Simulation summary

| Compound | Symmetry | Method | Remark | Relative energy vs. I-42m ordering [meV per atom] |
|---|---|---|---|---|
| MgLi2SiS4 | C2 | RPA@r2SCAN | doubtful: it includes the strain energy of another functional's geometry | -8.473 |